Computed values

We ran r²SCAN+rVV10 on Ru(EtCp)2 adsorbed on fluorinated monoclinic HfO2(001), with 7.6 bridging F per nm² (coverage 0.95 per nm², intact) (remark: one of several forms of this termination; the surface is metastable, as it has a lower form) and found that its shortest C-Hf bond length between adsorbate and surface is 2.83 Å, its maximum adsorption-induced Ru–C bond length change is 0.019 Å and its maximum change in C–C bond length upon adsorption is 0.017 Å.